{"formula": "intermediate species in the vapor-phase ligand exchange of Ta(CH3)Cl4 with Al(CH3)3 producing Ta(CH3)2Cl3 and Al(CH3)2Cl", "case": "singlet spin state, old bonds retained alongside the new", "xc": "ωB97M-V//ωB97X-D3(BJ)", "remark": "not checked against measurements", "ΔH(298 K) relative to separated reactants [kJ mol⁻¹]": -59.9}
{"formula": "product complex of the gas-phase ligand exchange Ni(CH2CHCH2)Cp + SiCl4 → NiCpCl + SiCl3CH2CHCH2", "case": "spin singlet", "xc": "PBE0-D3(BJ)//ωB97X-D3(BJ)", "remark": "not checked against measurements", "ΔH(298 K) relative to separated reactants [kJ mol⁻¹]": -34.3}
{"formula": "product complex of the gas-phase protolysis Ru(CH2CHCH2)2(cod) + CH3OH → Ru(CH2CHCH2)(CH3O)(cod) + CH3CHCH2", "case": "singlet; cod: 1,5-cyclooctadiene", "xc": "PW6B95-D3(BJ)//ωB97X-D3(BJ)", "remark": "not checked against measurements", "ΔH(298 K) relative to separated reactants [kJ mol⁻¹]": 30.8}
{"formula": "product complex for the gas-phase ligand-exchange reaction Rh(CH2CHCH2)(CO)2 + SiCl(CH3)3 → RhCl(CO)2 + Si(CH2CHCH2)(CH3)3", "case": "spin singlet", "xc": "r2SCAN-D4//ωB97X-D3(BJ)", "remark": "not checked against measurements", "ΔH(298 K) relative to separated reactants [kJ mol⁻¹]": 14.4}